[r2SCAN+rVV10] Br6LaY (C2/m): layer thickness between outermost atomic planes = 3.88 Å, bulk interlayer spacing = 5.84 Å, shortest interatomic distance between layers = 3.91 Å